We ran r²SCAN+rVV10//rev-vdW-DF2 on the elementary step CH* -> C* + H* on the Ru(10-15) surface (remark: the same calculation in rev-vdW-DF2 missed its lab check) and found that its E_a from the adsorbed reactant is 0.88 eV.
We ran r²SCAN+rVV10//rev-vdW-DF2 on the reaction Mo((CH3)3CN)2(N(CH3)2)2* → Mo((CH3)3CN)2(N(CH3)2)* + N(CH3)2* on Mo(110) precovered with 9.1 O per nm² (1.75 nm² of surface per periodic cell) (remark: the same calculation in rev-vdW-DF2 missed its lab check on clean surfaces' barriers; the layer rearranges into a higher form than its reference, and a lower one may exist; the saddle has no imaginary mode on a rigid slab) and found that its E_a from the adsorbed reactant is 0.33 eV.